Computed values

With PET-MAD-S 1.6+D3(BJ) (machine-learned potential), we obtain for InN4SbSr2 (C2/m) a formation energy from the elements of -0.44 eV atom⁻¹.